We ran HSE06+D3 on LaB6 (No. 221) and found that its G (polycrystalline average) is 145 GPa, its Young's modulus of a randomly oriented polycrystal is 346 GPa, its isotropic Poisson ratio ν is 0.198, its C11 is 523 GPa, its C12 is 25.1 GPa and its C13 is 25.1 GPa. As measured, it has a Young's modulus of 400 GPa, a Poisson's ratio of 0.2, a C11 of 453.3 GPa (single crystal, 300 K, sound velocity) and a C12 of 18.2 GPa (single crystal, 300 K, sound velocity).
When NH4Cl (No. 215) is calculated with revPBE+D3, the lattice parameter a is 3.800 Å.